Calculations on La4SeS3O4 in Cm with SevenNet-l3i5 (machine-learned potential) yield a ΔH_f of -2.65 eV/atom.
With PBEsol, we obtain for the (100) face of LaScP (lanthanum scandium phosphide) in I4/mmm (8.3 Å thick layer) a surface energy γ of 1.12 J m⁻².
With r²SCAN+SOC, we obtain for the Bi_Se defect (site 3 of 3) in Pb4SnS2Se3 in R3m (1 in every 12 substituted) (remark: doubtful: it includes the strain energy of another functional's geometry) a substitution energy E_sub of 1.89 eV.
With PBEsol, we obtain for Li8TeSe3O16 in P2 (remark: doubtful) a ΔH_f of -1.46 eV/atom.
With r²SCAN0, we obtain for MgCdZn2TeSe3 in Pm (remark: doubtful: it includes the strain energy of another functional's geometry) an enthalpy of mixing ΔH_mix from the R3m end members MgCdZn2Te4 and MgCdZn2Se4 of 38.09 meV/atom.
With LDA, we obtain for a two-dimensional crystal of TiSnSSe3 in Pm (2-layer stack) a mean density of states in a window of roughly ±0.2 eV centred on E_F of 0.245 states/eV per atom.
Calculations on the (001) surface of RbHgBr3 in C2/m (10.2 Å film) with PBEsol yield a surface energy γ of 0.07 J m⁻².
Calculations on the (101) face of ScZr5Ru4 intermetallic in P4/mmm (12.7 Å thick layer) with PBEsol yield an E_vac − E_F of 3.86 eV.
Calculations on the Al_Si defect (next to 1 Fe, 7 Hf and 1 Si) in Hf2FeSi2 (hafnium iron silicide) in C2/m (1 in every 12 substituted) with r²SCAN+SOC yield a mean density of states in a window of roughly ±0.4 eV centred on E_F of 0.491 states/eV per atom.
With r2SCAN, we obtain for a neutral Zr vacancy (site 1 of 2) in HfZrC2 in P-3m1 (36-atom cell) an average outward relaxation of the first-neighbor shell around the defect of 0.135 Å and a greatest distance moved by any host atom of 0.140 Å.
With HSE06, we obtain for GeSi7 in P1 a theoretical largest gap near E_F of 1.133 eV and a theoretical occupied-unoccupied gap of 1.133 eV.
With HSE06, we obtain for the (010) surface of GaAl2As2Sb in Imm2 (12.4 Å film) an ionization potential (IP) of 5.11 eV.
With HSE12, we obtain for Pb2Bi2S5 (lead bismuth sulfide) in P-3m1 a theoretical band gap of 1.45 eV.
With r2SCAN, we obtain for CaTa2Ru3 intermetallic in P4/mmm a cell parameter a of 3.179 Å, a unit cell dimension c of 10.19 Å, a ρ of 11.37 g/cm3, a mean nearest-neighbour distance of 2.723 Å and an avg. distance from Ta to its 8 NNs of 2.702 Å.
Calculations on Y2AsSb in R-3m with optPBE-vdW yield a mean density of states in a window of roughly ±0.4 eV centred on E_F of 0.156 states/eV per atom.
With HSE06, we obtain for Pd2Pt3Te (palladium platinum telluride) in C2/m a shear modulus (VRH average) of 35.34 GPa, an E_Hill of 99.97 GPa, a Poisson's ratio (Voigt–Reuss–Hill average) of 0.414, a longitudinal wave velocity of the polycrystalline aggregate of 3.903 km/s, a polycrystalline shear wave velocity of 1.492 km/s and a Debye temperature from elastic wave velocities of 199.4 K.